{"formula": "α-gallium nitride", "case": "Li_{Ga}, charge -2, C3v symmetry", "xc": "PBEsol at r²SCAN's lattice", "mean Li–N distance (defect Li to 4 N neighbours) [Å]": 2.027}